Computed values

An O atom (bonded to 2 Si at 1.63 to 1.67 Å with an angle of 135°; 3.5 Å from the defect's centre; 0.9 Å into the amorphous SiO2 from the Si/SiO2 interface at the channel's lower face) at a Si dangling bond (backed by three Si) (charge 0; spin moment 1 μB; 0.7 Å into the Si from the Si/SiO2 interface at the channel's lower face) in a stack of La-incorporated HfO2/SiO2 on Si(001) was studied in HSE (remark: one small model of the interface), where its O IAO charge (ground state) equals -0.90 e. 1L-SnS (SnS-type) (uniaxial strain ε = +4% (zigzag), other in-plane axis fixed, optimized from a polar initial guess) was studied in GGA-PBEsol (remark: not checked against measurements; the polar form is unstable; another form is lower than the polar one), where its VBM relative to the vacuum level above equals -4.598 eV and its conduction band edge with respect to the vacuum level above the slab equals -3.508 eV. Within transition-state theory on optB88-vdW//r2SCAN+rVV10, the reaction MoO2Cl2 → MoO2Cl* + Cl* on bare NiAl(110) (0.92 nm² cell, gas at 10 Pa) (remark: r2SCAN+rVV10 missed its lab check on sticking probabilities; a higher saddle may lie on the way; a structure isn't fully relaxed) is found to have an Arrhenius activation energy for reaction from the adsorbed state (250 °C) of 0.21 eV, a log10(k/s⁻¹) from the adsorbed state at 250 °C of 11.0 and a log10 of the one-way (forward) rate per site in s⁻¹ at 250 °C, with no reverse reaction of 4.2. *CH3CH2CH2CH2 → *CH3CH2CH2CH + *H over Ru(10-15) was studied in r2SCAN+rVV10//rev-vdW-DF2 (remark: not checked against measurements), where its reaction energy at infinite separation of the adsorbed species equals -0.22 eV. Within DD-RSH-CAM, Mg at an interstitial site (Mg_i) in cubic yttrium oxide in Ia-3, No. 206 (remark: a lower state may be missing; the host's gap may be too wide; this method missed its lab check) is found to have an E(+2/+1) - E_VBM of 5.77 eV, an E_CBM - E(+2/+1) of 1.31 eV, an E(+1/0) - E_VBM of 6.05 eV and an E_CBM - E(+1/0) of 1.03 eV. Within r²SCAN, the As–F complex (As_Si–F_O) in quartz (silica) in P3221, No. 154 (charge state -2) (remark: such values missed their lab check; the frozen core may make Si's shifts 10 to 20% too large) is found to have an initial-state Si 2p core-level shift ΔEB with respect to the perfect crystal for the atom at 2.7 Å from the defect centre of -1.80 eV, an initial-state Si 2p core-level shift ΔEB with respect to the perfect crystal for the atom at 3.2 Å from the defect centre of -2.02 eV and an initial-state Si 2p core-level shift ΔEB with respect to the perfect crystal for the atom at 4.1 Å from the defect centre of -1.66 eV. Within r²SCAN, the Cl_O defect in a-In-Zn-O (In/Zn = 1/3) (charge +1, as a chloride ion, with Cl bonded to Zn at 2.26 Å, Zn at 2.42 Å, In at 2.65 Å, Zn at 2.66 Å, In at 2.77 Å) (remark: a learned potential made the glass) is found to have a highest defect-mode frequency in the harmonic, fixed-host approximation of 271 cm^-1 and a net Bader charge of that chlorine atom of -0.65 e. the gas-phase reaction Nb(NEt2)5 + NH3 → Nb(NH2)(NEt2)4 + HNEt2 was studied in ωB97M(2)//PBE0-D3(BJ) (remark: not checked against measurements; the barrier from the reactants' complex may be much higher), where its ΔH^‡ at 298 K for one step, referenced to isolated reactants equals 41.3 kJ/mol. Within r²SCAN, an O atom (bonded to 2 Ga and 1 Zn; 2.70 Å from the defect) at interstitial H (charge -1; as a hydroxyl; nearest metals Ga at 2.4 Å, In at 2.6 Å, Ga at 2.7 Å, Ga at 2.9 Å and Zn at 3.1 Å) in amorphous InGaZnO4 quenched at 3 K/ps (remark: not checked against measurements; a learned potential made the glass; metals trap two of the electrons, and in HSE06 such forms are almost never as stable as charge +1; without the cell's charged background, about 0.2 eV higher per unit of positive charge; with the core hole its sign may differ) is found to have an initial-state O 1s core-level shift (CLS) from the mean O binding energy in the defect-free film of -0.76 eV and an initial-state contribution to the O 1s binding energy shift, referenced to the same atom with no defect present of -0.37 eV. Within PBE0-D3(BJ)//ωB97X-D3(BJ), gaseous RhO(OH)2⁺ (triplet, cation of: dihydroxooxorhodium) (remark: the singlet is spin-contaminated, so the true gap is probably about twice this; a ground state's spin is unsure) is found to have a S–T gap E_singlet − E_triplet (without ZPVE) of 0.04 eV. Within r2SCAN+rVV10//rev-vdW-DF2, bond scission in CCHCHCHC* to give CHCHCHC* and a carbon adatom on the Ru/Si-terminated (110) facet of RuSi in its CsCl-type phase (remark: not checked against measurements) is found to have a reaction energy at infinite separation of the adsorbed species of 0.60 eV. Within ωB97M-V//ωB97X-D3(BJ), the gas-phase dissociative ionization e⁻ + SeH(NHMe) → SeH⁺ + NHMe + 2 e⁻ (remark: not checked against measurements) is found to have a thermochemical threshold at 0 K of 11.93 eV. Within ωB97M-V//ωB97X-D3(BJ), the gas-phase dissociation triaz⁺ → (CH3)2CHNN + NiPr⁺ (rearranged) (parent molecule: the neutral radical of the 1,3-diisopropyltriazenido ligand) (remark: not checked against measurements) is found to have an energy change on dissociation at 0 K of 1.48 eV. Within B2GP-PLYP-D3(BJ)//ωB97X-D3(BJ), gas-phase negative ion formation via e⁻ + BiH2 → BiH⁻ + H (remark: not checked against measurements) is found to have a thermochemical threshold at 0 K of 0.87 eV. Within LC-ωPBE-D3(BJ)/SMD//B3LYP-D4 with no outer waters, the aqueous equilibrium [AuI2]⁻ + I⁻ ⇌ [AuI3]²⁻ (remark: the same calculation in ωB97M-V/SMD missed its lab check; the method's mean absolute error on like measurements is 8.8 log units) is found to have a log10 of the stability constant at 25 °C of -5.2. The band of the N-H stretch of hydrogen-bonded NH bonded to two Si (one mode per cell) at the reacting site after the step N-H* + SiH3(NiPr2) → N-SiH3* + HNiPr2 on β-Si3N4(0001) covered with NH2 (6.0 nm⁻²) and NH (6.0 nm⁻²) (in-plane cell area of 1.5 nm²) was studied in r2SCAN+rVV10 (remark: such values missed their lab check in r2SCAN+rVV10; the product may have lower forms), where its harmonic frequency ω equals 3401 cm^-1 and its harmonic band position after H → D exchange equals 2486 cm^-1.